{"compound": "CsW3O9", "space_group": "P6/mmm", "system": "+0.5% uniaxial strain along [0001]", "method": "SevenNet-l3i5 (machine-learned potential)", "average volume per atom [Å3/atom]": 15}
{"compound": "AlCMoTi", "space_group": "P-3m1, no. 164", "system": "biaxially strained by +3% in the (0001) plane", "method": "GGA-PBEsol", "remark": "without LO-TO splitting", "top zone-centre optical mode [1/cm]": 622}
{"compound": "CuAuBr2", "space_group": "R-3m", "method": "PET-OMat-S (machine-learned potential)", "formation enthalpy [eV/atom]": 0.0}
{"compound": "ordered AlAs₀.₂₅P₀.₇₅", "space_group": "P-43m, no. 215", "system": "biaxially strained by +1.5% in the (111) plane", "method": "MACE-MPA-0 (machine-learned potential)", "lowest zone-centre optic mode frequency (negative when imaginary) [1/cm]": 128.2}
{"compound": "NiSi₄TiZr₂", "space_group": "Pm, no. 6", "method": "PW91", "remark": "doubtful: it includes the strain energy of another functional's geometry", "formation enthalpy [eV/atom]": -0.6}
{"compound": "C₂SiTa", "space_group": "P6₃mc, no. 186", "method": "GGA-PBEsol", "average volume per atom [Å3/atom]": 12}
{"compound": "Si₂TaZr", "space_group": "Cmmm, no. 65", "method": "GGA-PBE", "formation enthalpy [eV/atom]": -0.4}
{"compound": "Sr2LaTaO6", "space_group": "R-3", "method": "GGA-PBEsol", "average volume per atom [Å3/atom]": 15}
{"compound": "AlCu₂GaO₄", "space_group": "P-3m1, no. 164", "method": "GGA-PBE", "C33 [GPa]": 485.6, "C44 [GPa]": 33.77, "ν_H": 0.313, "isotropic aggregate V_P [km/s]": 6.724, "aggregate shear-wave velocity V_S [km/s]": 3.509, "Debye temperature from elastic constants [K]": 528.0}
{"compound": "Co₃Rh", "space_group": "R-3m, no. 166", "method": "PW91", "calculated energy band gap [eV]": 0.0}
{"compound": "ordered W₀.₇₅Mo₀.₂₅Se₂", "space_group": "Pmm2, no. 25", "system": "-3% strain applied along the [010] axis", "method": "GFN1-xTB (tight binding)", "average volume per atom [Å3/atom]": 19}
{"compound": "CaO₃Ti", "space_group": "Pm-3m, no. 221", "method": "HSEsol", "calculated energy band gap [eV]": 3.3, "experiment": "CaO3Ti (Pnma): band gap = 3.6 eV (approximate)"}
{"compound": "NaCl-type BrLi", "method": "GGA-PBEsol", "VRH shear modulus G [GPa]": 19.03, "Young's modulus E in the Hill approximation [GPa]": 46.82, "C11 [GPa]": 52.69, "C12 [GPa]": 16.98, "C44 [GPa]": 19.86, "experiment": "shear modulus = 15.06 GPa (rock salt, 295 K, Hill average of single-crystal elastic constants, ultrasonic pulse), Young's modulus = 37.67 GPa (NaCl structure, polycrystal, 298 K, Voigt-Reuss-Hill average of single-crystal constants, from single-crystal elastic constants), C11 = 39.2 GPa (300 K), C12 = 18.8 GPa (single crystal, 298 K), C44 = 19.3 GPa (rocksalt)"}
{"compound": "As₄CdGeN₂", "space_group": "P-6m2, no. 187", "method": "GGA-PBEsol", "average volume per atom [Å3/atom]": 16}
{"compound": "CaMn₄Si₄Zr", "space_group": "C2/m, no. 12", "method": "PET-OMat-S (machine-learned potential)", "formation enthalpy [eV/atom]": -0.5}
{"compound": "CoCuGeSi", "space_group": "Pmc21", "system": "+1.2% uniaxial strain along [010]", "method": "GGA-PBEsol", "DOS near E_F (about ±0.2 eV) [states/eV per atom]": 0.330, "strain energy [meV/atom]": 0.697, "uniaxial stress (tension positive) [GPa]": 1.611}